Computed values

Crystal; Case; Method; Remark; Result
orthorhombic (Pca2_1) Hf₀.₅Zr₀.₅O₂(111) ferroelectric capacitor with Ru(0001) electrodes at zero bias; 6 cation planes thick, ordered alloy, hcp Ru strained to fit the film, abrupt single-domain model, polarization counted from cubic fluorite, with 1/4 O removed for each outermost cation at its top interface, polarized toward the top interface, at the interface that the polarization points toward; r²SCAN+rVV10; not checked against measurements; "interplanar distance from the film's interfacial cation layer to the nearest electrode plane 2.67 Å; out-of-plane buckling of the electrode's atomic layer adjacent to the film 0.17 Å; net Bader charge on the half of the electrode adjacent to the interface -2.49 e/nm²; avg. Bader charge, outermost film O -1.29 e; maximum vertical offset Δz of the film's O from its outermost cations (positive toward the electrode) 0.69 Å"
gaseous SnCl3(NHtBu)⁻; doublet, anion of: (tert-butylamido)trichlorotin; ωB97X-D3(BJ); -; "shortest center-to-ligand Sn-Cl distance 2.436 Å; longest Sn–Cl distance from the central atom to a ligand 2.536 Å; distance between Sn and N 2.034 Å; smallest Cl–Sn–Cl valence angle 102 °; widest Cl–Sn–Cl angle 146 °; smallest angle between Sn–Cl and Sn–N bonds at the same Sn atom 90 °"
4H-SiC; Ni_{Si}, 4H polytype, charge +1, spin 1/2, on the hexagonal site of Si, about Cs symmetry, nucleus: Ni with 4 C at 1.92 to 1.94 Å, part of the defect and with the most spin; HSE06; "transition-metal guests' couplings missed their lab check; the orbital term is left out, and may be large"; ⁶¹Ni anisotropic hyperfine interaction constant b (A∥ = a + 2b) -42.1 MHz
w-AlN; Geᵢ, in the lowest form on its migration path; PBEsol; "a rival form or path lies close; not checked against measurements"; "lowest principal elastic dipole moment at charge 0 (positive sign: defect expands the lattice) 24.5 eV; P2 (q = 0), elastic dipole tensor eigenvalue with P1 ≤ P2 ≤ P3 (positive for expansion) 28.1 eV; largest principal value of the elastic dipole tensor in charge state 0 (positive for lattice expansion) 33.3 eV"